DFT results

scalar-relativistic Hartree-Fock predicts that an isolated pair of neutral Ca and Sb atoms (lowest electronic state found, relative to the separate atoms) (remark: not checked against measurements) has an interaction energy (0.6 Å apart) of 1036.8 eV, an interaction energy (0.7 Å apart) of 613.3 eV, an interaction energy (0.8 Å apart) of 385.8 eV, an interaction energy (0.9 Å apart) of 256.3 eV, an interaction energy (1 Å apart) of 176.3 eV and an interaction energy (1.1 Å apart) of 123.0 eV. scalar-relativistic Hartree-Fock predicts that an isolated neutral V–Kr atom pair (pair energy minus the sum of the isolated-atom energies, lowest state found) (remark: not checked against measurements) has an interaction energy (2 Å apart) of 3.992 eV, an interaction energy (2.2 Å apart) of 2.173 eV, an interaction energy (2.4 Å apart) of 1.321 eV, an interaction energy (2.6 Å apart) of 0.923 eV, an interaction energy (2.8 Å apart) of 0.681 eV and an interaction energy (3 Å apart) of 0.493 eV. scalar-relativistic ωB97M-V predicts that an isolated neutral Rb–Au atom pair (pair energy minus the sum of the isolated-atom energies, lowest state found) (remark: not checked against measurements) has an interaction energy (1.4 Å apart) of 42.45 eV, an interaction energy (1.5 Å apart) of 27.71 eV, an interaction energy (1.6 Å apart) of 18.00 eV, an interaction energy (1.8 Å apart) of 7.246 eV, an interaction energy (2 Å apart) of 2.294 eV and an interaction energy (2.2 Å apart) of -0.145 eV. scalar-relativistic CCSD(T) gives an isolated neutral Co–Sb atom pair (pair energy minus the sum of the isolated-atom energies, lowest state found) (remark: not checked against measurements; less sure, as one determinant describes the pair poorly) an interaction energy (1.2 Å apart) of 63.79 eV. scalar-relativistic PBE0 gives an isolated neutral Be–Lu atom pair (pair energy minus the sum of the isolated-atom energies, lowest state found) (remark: not checked against measurements) an interaction energy (1 Å apart) of 38.93 eV, an interaction energy (1.1 Å apart) of 25.26 eV, an interaction energy (1.2 Å apart) of 16.84 eV, an interaction energy (1.3 Å apart) of 11.62 eV, an interaction energy (1.4 Å apart) of 8.291 eV and an interaction energy (1.5 Å apart) of 6.077 eV. scalar-relativistic MP2 predicts that an isolated neutral Tc–Pd atom pair (pair energy minus the sum of the isolated-atom energies, lowest state found) (remark: not checked against measurements) has an interaction energy (0.9 Å apart) of 323.8 eV, an interaction energy (1 Å apart) of 194.7 eV, an interaction energy (1.1 Å apart) of 118.5 eV, an interaction energy (1.2 Å apart) of 72.16 eV, an interaction energy (1.3 Å apart) of 43.58 eV and an interaction energy (1.4 Å apart) of 25.92 eV. scalar-relativistic LDA gives an isolated pair of neutral Kr and Cd atoms (lowest electronic state found, relative to the separate atoms) (remark: not checked against measurements) an interaction energy (3.5 Å apart) of -0.049 eV. scalar-relativistic LDA gives an isolated neutral Na–Ag atom pair (pair energy minus the sum of the isolated-atom energies, lowest state found) (remark: not checked against measurements) an interaction energy (0.5 Å apart) of 1004.8 eV, an interaction energy (0.6 Å apart) of 566.2 eV, an interaction energy (0.7 Å apart) of 337.9 eV, an interaction energy (0.8 Å apart) of 211.0 eV, an interaction energy (0.9 Å apart) of 135.5 eV and an interaction energy (1 Å apart) of 87.94 eV. scalar-relativistic CCSD(T) predicts that an isolated pair of neutral Ar and Fe atoms (lowest electronic state found, relative to the separate atoms) (remark: not checked against measurements) has an interaction energy (0.2 Å apart) of 8924.1 eV, an interaction energy (0.25 Å apart) of 5584.8 eV, an interaction energy (0.3 Å apart) of 3649.5 eV, an interaction energy (0.35 Å apart) of 2454.7 eV, an interaction energy (0.4 Å apart) of 1703.3 eV and an interaction energy (0.45 Å apart) of 1224.5 eV. scalar-relativistic r²SCAN predicts that an isolated neutral Ca–Ba atom pair (pair energy minus the sum of the isolated-atom energies, lowest state found) (remark: not checked against measurements; the basis may hold a barely bound electron too tightly) has an interaction energy (0.6 Å apart) of 1053.0 eV. scalar-relativistic MP2 gives an isolated pair of neutral Te and La atoms (lowest electronic state found, relative to the separate atoms) (remark: not checked against measurements; less sure, as one determinant describes the pair poorly) an interaction energy (1.8 Å apart) of 16.56 eV. scalar-relativistic r²SCAN predicts that an isolated pair of neutral Se and Cd atoms (lowest electronic state found, relative to the separate atoms) (remark: not checked against measurements) has an interaction energy (0.7 Å apart) of 790.1 eV, an interaction energy (0.8 Å apart) of 486.5 eV, an interaction energy (0.9 Å apart) of 297.4 eV, an interaction energy (1 Å apart) of 181.8 eV, an interaction energy (1.1 Å apart) of 112.8 eV and an interaction energy (1.2 Å apart) of 71.11 eV. scalar-relativistic MP2 predicts that an isolated neutral P–Zn atom pair (pair energy minus the sum of the isolated-atom energies, lowest state found) (remark: not checked against measurements) has an interaction energy (0.2 Å apart) of 8566.7 eV, an interaction energy (0.25 Å apart) of 5360.7 eV, an interaction energy (0.3 Å apart) of 3500.9 eV, an interaction energy (0.35 Å apart) of 2353.1 eV, an interaction energy (0.4 Å apart) of 1636.4 eV and an interaction energy (0.45 Å apart) of 1179.4 eV. scalar-relativistic MP2 predicts that an isolated pair of neutral Sc atoms (lowest electronic state found, relative to the separate atoms) (remark: not checked against measurements) has an interaction energy (2.2 Å apart) of -0.294 eV. scalar-relativistic PBE0 predicts that an isolated pair of neutral Ca and Ta atoms (lowest electronic state found, relative to the separate atoms) (remark: not checked against measurements; lacks spin-orbit coupling, which matters here) has an interaction energy (1 Å apart) of 141.4 eV, an interaction energy (1.1 Å apart) of 91.04 eV, an interaction energy (1.2 Å apart) of 59.51 eV, an interaction energy (1.3 Å apart) of 39.22 eV, an interaction energy (1.4 Å apart) of 25.59 eV and an interaction energy (1.5 Å apart) of 16.60 eV. scalar-relativistic ωB97M-V gives an isolated pair of neutral Li and Au atoms (lowest electronic state found, relative to the separate atoms) (remark: not checked against measurements) an interaction energy (0.4 Å apart) of 745.8 eV, an interaction energy (0.45 Å apart) of 534.8 eV, an interaction energy (0.5 Å apart) of 391.5 eV, an interaction energy (0.6 Å apart) of 221.7 eV, an interaction energy (0.7 Å apart) of 132.5 eV and an interaction energy (0.8 Å apart) of 81.64 eV. scalar-relativistic Hartree-Fock gives an isolated neutral F–Ge atom pair (pair energy minus the sum of the isolated-atom energies, lowest state found) (remark: not checked against measurements) an interaction energy (0.15 Å apart) of 9672.9 eV, an interaction energy (0.2 Å apart) of 5529.7 eV, an interaction energy (0.25 Å apart) of 3526.6 eV, an interaction energy (0.3 Å apart) of 2352.5 eV, an interaction energy (0.35 Å apart) of 1586.8 eV and an interaction energy (0.4 Å apart) of 1101.3 eV. scalar-relativistic PBE0 gives an isolated pair of neutral Ag and Te atoms (lowest electronic state found, relative to the separate atoms) (remark: not checked against measurements) an interaction energy (0.8 Å apart) of 682.6 eV, an interaction energy (0.9 Å apart) of 433.5 eV, an interaction energy (1 Å apart) of 278.2 eV, an interaction energy (1.1 Å apart) of 177.5 eV, an interaction energy (1.2 Å apart) of 113.0 eV and an interaction energy (1.3 Å apart) of 72.31 eV. scalar-relativistic PBE0 gives an isolated pair of neutral B and Sc atoms (lowest electronic state found, relative to the separate atoms) (remark: not checked against measurements) an interaction energy (0.1 Å apart) of 7849.4 eV, an interaction energy (0.125 Å apart) of 5525.2 eV, an interaction energy (0.15 Å apart) of 4093.1 eV, an interaction energy (0.2 Å apart) of 2450.6 eV, an interaction energy (0.25 Å apart) of 1558.9 eV and an interaction energy (0.3 Å apart) of 1034.2 eV. scalar-relativistic MP2 gives an isolated neutral Sc–Co atom pair (pair energy minus the sum of the isolated-atom energies, lowest state found) (remark: not checked against measurements) an interaction energy (0.5 Å apart) of 1046.5 eV, an interaction energy (0.6 Å apart) of 534.1 eV, an interaction energy (0.7 Å apart) of 282.3 eV, an interaction energy (0.8 Å apart) of 156.4 eV, an interaction energy (0.9 Å apart) of 89.06 eV and an interaction energy (1 Å apart) of 49.82 eV. scalar-relativistic ωB97M-V gives an isolated neutral Rb–Hg atom pair (pair energy minus the sum of the isolated-atom energies, lowest state found) (remark: not checked against measurements) an interaction energy (2.4 Å apart) of 2.334 eV, an interaction energy (2.6 Å apart) of 1.290 eV, an interaction energy (2.8 Å apart) of 0.682 eV, an interaction energy (3 Å apart) of 0.333 eV, an interaction energy (3.25 Å apart) of 0.104 eV and an interaction energy (3.5 Å apart) of 0.003 eV. scalar-relativistic CCSD(T) predicts that an isolated neutral C–Mn atom pair (pair energy minus the sum of the isolated-atom energies, lowest state found) (remark: not checked against measurements) has an interaction energy (1.4 Å apart) of -1.531 eV. scalar-relativistic ωB97M-V gives an isolated neutral Kr–Cs atom pair (pair energy minus the sum of the isolated-atom energies, lowest state found) (remark: not checked against measurements) an interaction energy (1.3 Å apart) of 94.38 eV, an interaction energy (1.4 Å apart) of 68.69 eV, an interaction energy (1.5 Å apart) of 50.68 eV, an interaction energy (1.6 Å apart) of 37.43 eV, an interaction energy (1.8 Å apart) of 20.73 eV and an interaction energy (2 Å apart) of 11.47 eV. scalar-relativistic ωB97M-V predicts that an isolated pair of neutral Ru and Ir atoms (lowest electronic state found, relative to the separate atoms) (remark: not checked against measurements) has an interaction energy (0.9 Å apart) of 402.0 eV and an interaction energy (1 Å apart) of 240.0 eV. scalar-relativistic CCSD(T) gives an isolated neutral Cl–Ar atom pair (pair energy minus the sum of the isolated-atom energies, lowest state found) (remark: not checked against measurements) an interaction energy (0.15 Å apart) of 10765.7 eV, an interaction energy (0.2 Å apart) of 6183.7 eV, an interaction energy (0.3 Å apart) of 2725.0 eV, an interaction energy (0.35 Å apart) of 1897.5 eV, an interaction energy (0.4 Å apart) of 1345.9 eV and an interaction energy (0.45 Å apart) of 984.9 eV. scalar-relativistic MP2 gives an isolated neutral V–As atom pair (pair energy minus the sum of the isolated-atom energies, lowest state found) (remark: not checked against measurements) an interaction energy (0.25 Å apart) of 8148.0 eV, an interaction energy (0.3 Å apart) of 5298.6 eV, an interaction energy (0.35 Å apart) of 3651.2 eV, an interaction energy (0.4 Å apart) of 2561.9 eV, an interaction energy (0.45 Å apart) of 1776.8 eV and an interaction energy (0.5 Å apart) of 1264.7 eV. scalar-relativistic PBE0 gives an isolated neutral Ne–Re atom pair (pair energy minus the sum of the isolated-atom energies, lowest state found) (remark: not checked against measurements; lacks spin-orbit coupling, which matters here) an interaction energy (0.9 Å apart) of 124.7 eV, an interaction energy (1 Å apart) of 80.11 eV, an interaction energy (1.1 Å apart) of 52.04 eV, an interaction energy (1.2 Å apart) of 34.17 eV, an interaction energy (1.3 Å apart) of 22.08 eV and an interaction energy (1.4 Å apart) of 14.51 eV. scalar-relativistic ωB97M-V predicts that an isolated neutral Be–Pb atom pair (pair energy minus the sum of the isolated-atom energies, lowest state found) (remark: not checked against measurements; lacks spin-orbit coupling, which matters here) has an interaction energy (0.8 Å apart) of 125.8 eV, an interaction energy (0.9 Å apart) of 80.09 eV, an interaction energy (1 Å apart) of 52.43 eV, an interaction energy (1.1 Å apart) of 35.04 eV, an interaction energy (1.2 Å apart) of 23.80 eV and an interaction energy (1.3 Å apart) of 16.30 eV. scalar-relativistic LDA predicts that an isolated pair of neutral Mg and Zn atoms (lowest electronic state found, relative to the separate atoms) (remark: not checked against measurements) has an interaction energy (0.5 Å apart) of 712.0 eV, an interaction energy (0.6 Å apart) of 412.7 eV, an interaction energy (0.7 Å apart) of 251.9 eV, an interaction energy (0.8 Å apart) of 151.3 eV, an interaction energy (0.9 Å apart) of 91.64 eV and an interaction energy (1 Å apart) of 57.37 eV. scalar-relativistic MP2 gives an isolated neutral Sc–Pd atom pair (pair energy minus the sum of the isolated-atom energies, lowest state found) (remark: not checked against measurements; far from CCSD(T), as second order isn't enough) an interaction energy (1.4 Å apart) of 12.94 eV. scalar-relativistic Hartree-Fock gives an isolated neutral Ca–I atom pair (pair energy minus the sum of the isolated-atom energies, lowest state found) (remark: not checked against measurements) an interaction energy (1.2 Å apart) of 94.59 eV, an interaction energy (1.3 Å apart) of 67.11 eV, an interaction energy (1.4 Å apart) of 48.41 eV, an interaction energy (1.5 Å apart) of 34.80 eV, an interaction energy (1.6 Å apart) of 25.06 eV and an interaction energy (1.8 Å apart) of 12.21 eV. scalar-relativistic r²SCAN gives an isolated neutral Ir–Tl atom pair (pair energy minus the sum of the isolated-atom energies, lowest state found) (remark: not checked against measurements) an interaction energy (0.45 Å apart) of 8148.3 eV, an interaction energy (0.5 Å apart) of 5651.2 eV, an interaction energy (0.6 Å apart) of 2935.5 eV, an interaction energy (0.7 Å apart) of 1642.7 eV, an interaction energy (0.8 Å apart) of 959.3 eV and an interaction energy (0.9 Å apart) of 579.5 eV.